DFT results

Cs₂SbO₂(AsO₄) (P2₁/m, monoclinic) | r2SCAN | V/N 19.3 Å³ per atom